First-principles data

Task: estimate the LAK with a full core hole on r2SCAN geometries result for the mean spectrum of 8 random O atoms in amorphous InGaZnO4 of low density (5.53 g/cm³) (defect-free, quenched sample 4, 1 eV broadening, energy scale calibrated to ZnO's measured peak) (remark: such values missed their lab check; a learned potential made the glass).
Answer: O K-edge onset energy (σ = 0.25 Mb) 531.82 eV, O K-edge XAS centroid (528–548 eV) 538.50 eV, X-ray absorption peak energy Ep (O K edge, 1st of 2 peaks) 533.8 eV and absorption peak position E_peak at the O K edge (peak 2 of 2) 536.7 eV